Simulation summary

Mo4EuRb5O16 in P2/m, monoclinic
functional: r²SCAN shifted to the HSE06 gap
onset of direct absorption at 1 per μm: 3.09 eV
theoretical onset above band gap: 0.03 eV
onset of direct absorption at 10 per μm: 7.00 eV
direct absorption at 589 nm: 0.00 per μm
efficiency of an ideal solar cell 0.5 μm thick by direct absorption: 2.9 %

AgCe2BaS5 in I4/mcm, tetragonal
functional: r²SCAN
magnetic moment: 0.11 μB per atom

CeTlI4 in C2/m, monoclinic
functional: r²SCAN+rVV10 shifted to the HSE06 gap
refractive index at 589 nm (nearly perpendicular to the bc plane): 2.00
refractive index at 589 nm (along b): 2.04
refractive index at 589 nm (at 4° from c): 2.11

Ba2Zn(BO3)2 in C2/m
functional: r²SCAN shifted to the HSE06 gap
refractive index at 589 nm (nearly perpendicular to the ab plane): 1.77
refractive index at 589 nm (at 8° from a): 1.85
refractive index at 589 nm (along b): 1.85